Calculated properties

When NdNiSb2 (P4/nmm) is calculated with mBEEF, the magnetization M is 0.89 μB per atom.